DFT results

| crystal | symmetry | functional | calculated minimum direct energy gap [eV] |
|---|---|---|---|
| In2SiS3 | P-1 | HSE06 | 2.08 |